Calculated properties

amorphous SiO2 with 4.1 OH per nm², etch step (*O)Si(OH)3 + H2O(g) → *OH + Si(OH)4(g) (H2O breaking the last Si-O back bond, with a neighbouring group of the surface as the proton's relay; once the site has reacted with 2 H2O), at the Si that starts bonded to O at 1.62, O at 1.63, O at 1.63 and O at 1.63 Å, whose 1.63 Å bond breaks, 1.45 nm² cell by rev-vdW-DF2//r2SCAN+rVV10 (remark: r2SCAN+rVV10 missed its lab check on barriers; one patch of a glass that a learned potential made; one site of one small amorphous model; the surface is metastable, as it has a lower form) -> ΔE‡ relative to the adsorbed reactants 1.56 eV, energy of the transition state with respect to the infinitely separated reactants 0.86 eV, reverse activation barrier with respect to the adsorbed final state 1.03 eV